{"formula": "RbSmSe2(10-14) [R-3m]/Si2N2O(010) [Cmc21] interface", "xc": "r2SCAN+rVV10", "work of interfacial separation [J m-2]": 1.73, "minimum interfacial distance [Å]": 2.32, "interface dipole [eV]": -2.01}
{"formula": "PbS(100) [Fm-3m]/Sc2O3(100) [Ia-3] interface", "xc": "r2SCAN+rVV10", "work of interfacial separation [J m-2]": 1.18, "minimum interfacial distance [Å]": 2.21, "interface dipole [eV]": 1.35}
{"formula": "BaF2(111) [Fm-3m]/BiVO4(010) [C2/c] interface", "xc": "r2SCAN+rVV10", "work of interfacial separation [J m-2]": 0.706, "minimum interfacial distance [Å]": 2.26, "interface dipole [eV]": -1.24}
{"formula": "Li2PdO2(001) [Immm]/La2O3(110) [Ia-3] interface", "xc": "r2SCAN+rVV10", "work of interfacial separation [J m-2]": 1.14, "minimum interfacial distance [Å]": 1.80, "interface dipole [eV]": 0.887}
{"formula": "Fm-3m Au(111) on F-43m GaP(111)A, fit 2", "xc": "r2SCAN+rVV10", "remark": "this method failed a lab check: work of separation", "work of interfacial separation [J m-2]": 1.77}
{"formula": "Cmcm ZrGe2(010) on Fm-3m Co2FeAl(110)", "xc": "r2SCAN+rVV10", "work of interfacial separation [J m-2]": 3.39, "minimum interfacial distance [Å]": 2.37, "work function of ZrGe2 minus that of Co2FeAl [eV]": 0.322}
{"formula": "Pmc21 AlInN2(110) [wurtzite (10-10)] on Pnma Cs2S(101)", "xc": "r2SCAN+rVV10", "work of interfacial separation [J m-2]": 0.943, "minimum interfacial distance [Å]": 2.45, "interface dipole [eV]": 2.10}
{"formula": "NbSe2(0001) [P63/mmc]/AlGaN2(010) [Pmc21] [wurtzite (10-10)] interface", "xc": "r2SCAN+rVV10", "remark": "this method failed a lab check: work of separation", "work of interfacial separation [J m-2]": 0.659}
{"formula": "I41/amd ZrSiO4(100) on I4/mmm Ba2ZnN2(110)", "xc": "r2SCAN+rVV10", "work of interfacial separation [J m-2]": 0.585, "minimum interfacial distance [Å]": 2.52, "interface dipole [eV]": 0.762}
{"formula": "Pt5Se4(10-2) [P21/c]/CoGe(100) [C2/m] interface", "xc": "r2SCAN+rVV10", "work of interfacial separation [J m-2]": 1.77, "minimum interfacial distance [Å]": 2.33, "work function of Pt5Se4 minus that of CoGe [eV]": 0.578}
{"formula": "P-62m Pd2Si(0001) on P63/mmc Be(0001), fit 3", "xc": "r2SCAN+rVV10", "work of interfacial separation [J m-2]": 2.98, "minimum interfacial distance [Å]": 2.21, "work function of Pd2Si minus that of Be [eV]": -0.663}
{"formula": "Fm-3m Cu(111) on Pnma IrGe(001), fit 2", "xc": "r2SCAN+rVV10", "work of interfacial separation [J m-2]": 2.78, "minimum interfacial distance [Å]": 2.33, "work function of Cu minus that of IrGe [eV]": 0.209}
{"formula": "Ge4As2Te7(0001) [R-3m]/Ba2ZnAs2(110) [Ibam] interface", "xc": "r2SCAN+rVV10", "work of interfacial separation [J m-2]": 0.510, "minimum interfacial distance [Å]": 2.60, "interface dipole [eV]": 1.91}
{"formula": "Ir(110) [Fm-3m]/AgAuF4(110) [I4/mcm] interface", "xc": "r2SCAN+rVV10", "remark": "this method failed a lab check: work of separation", "work of interfacial separation [J m-2]": 1.68}
{"formula": "ZnGeAs2(101) [I-42d]/TiPtGe(110) [F-43m] interface", "xc": "r2SCAN+rVV10", "work of interfacial separation [J m-2]": 1.96, "minimum interfacial distance [Å]": 2.43, "interface dipole [eV]": 0.422}
{"formula": "Sc2C(0001) [P-3m1]/CuAl2(101) [I4/mcm] interface", "xc": "r2SCAN+rVV10", "work of interfacial separation [J m-2]": 2.76, "minimum interfacial distance [Å]": 2.69, "work function of Sc2C minus that of CuAl2 [eV]": -0.526}
{"formula": "ZrRh3(110) [Pm-3m]/CuAlS2(101) [I-42d] interface", "xc": "r2SCAN+rVV10", "remark": "this method failed a lab check: work of separation", "work of interfacial separation [J m-2]": 2.20}
{"formula": "MgAl2O4(111) [Fd-3m]/MgB9N(0001) [R-3m] interface", "xc": "r2SCAN+rVV10", "work of interfacial separation [J m-2]": 3.13, "minimum interfacial distance [Å]": 1.61, "interface dipole [eV]": -3.60}
{"formula": "P63/mmc NiSb(10-10) on Fm-3m NbN(100)", "xc": "r2SCAN+rVV10", "work of interfacial separation [J m-2]": 1.20, "minimum interfacial distance [Å]": 2.87, "work function of NiSb minus that of NbN [eV]": 1.65}
{"formula": "P63/mmc La(0001) on R-3m Bi(0001), fit 2", "xc": "r2SCAN+rVV10", "work of interfacial separation [J m-2]": 1.25, "minimum interfacial distance [Å]": 3.13, "work function of La minus that of Bi [eV]": -0.818}
{"formula": "Fe(100) [Im-3m]/Pd(100) [Fm-3m] interface", "xc": "r2SCAN+rVV10", "work of interfacial separation [J m-2]": 5.54, "minimum interfacial distance [Å]": 2.59, "work function of Fe minus that of Pd [eV]": -1.20}
{"formula": "ThOS(001) [P4/nmm]/ZnIn2Se4(001) [I-4] interface, fit 2", "xc": "r2SCAN+rVV10", "work of interfacial separation [J m-2]": 0.971, "minimum interfacial distance [Å]": 2.58, "interface dipole [eV]": 0.156}
{"formula": "Ta2Si(112) [I4/mcm]/ScPd3(111) [Pm-3m] interface", "xc": "r2SCAN+rVV10", "work of interfacial separation [J m-2]": 3.88, "minimum interfacial distance [Å]": 2.47, "work function of Ta2Si minus that of ScPd3 [eV]": -0.420}
{"formula": "CdS(111)A [F-43m]/SrIn2P2(0001) [P63/mmc] interface, fit 2", "xc": "r2SCAN+rVV10", "work of interfacial separation [J m-2]": 1.18, "minimum interfacial distance [Å]": 2.59, "interface dipole [eV]": 0.592}
{"formula": "Im-3m V(110) on P63/mmc MoSe2(0001)", "xc": "r2SCAN+rVV10", "remark": "this method failed a lab check: work of separation", "work of interfacial separation [J m-2]": 1.76}
{"formula": "V3Sb(100) [Pm-3n]/La(100) [Fm-3m] interface, fit 2", "xc": "r2SCAN+rVV10", "work of interfacial separation [J m-2]": 2.46, "minimum interfacial distance [Å]": 2.41, "work function of V3Sb minus that of La [eV]": 0.724}
{"formula": "PrPt2(111) [Fd-3m]/SnNb2O6(100) [C2/c] interface", "xc": "r2SCAN+rVV10", "remark": "this method failed a lab check: work of separation", "work of interfacial separation [J m-2]": 2.84}
{"formula": "ThNi2(0001) [P6/mmm]/AlF3(01-12) [R-3c] interface", "xc": "r2SCAN+rVV10", "remark": "this method failed a lab check: work of separation", "work of interfacial separation [J m-2]": 1.06}
{"formula": "Pm-3m NbO(100) on Fm-3m Au(100)", "xc": "r2SCAN+rVV10", "work of interfacial separation [J m-2]": 3.56, "minimum interfacial distance [Å]": 2.75, "work function of NbO minus that of Au [eV]": -2.17}
{"formula": "CuCrO2(11-20) [R-3m]/BaBr2(001) [Pnma] interface", "xc": "r2SCAN+rVV10", "work of interfacial separation [J m-2]": 0.687, "minimum interfacial distance [Å]": 2.54, "interface dipole [eV]": 0.274}
{"formula": "TaSe3(10-1) [P21/m]/Ge4As2Te7(0001) [R-3m] interface", "xc": "r2SCAN+rVV10", "remark": "this method failed a lab check: work of separation", "work of interfacial separation [J m-2]": 0.276}
{"formula": "CdSe(11-20) [P63mc]/K3AuO(110) [Pm-3m] interface, fit 2", "xc": "r2SCAN+rVV10", "work of interfacial separation [J m-2]": 0.307, "minimum interfacial distance [Å]": 3.17, "interface dipole [eV]": 2.76}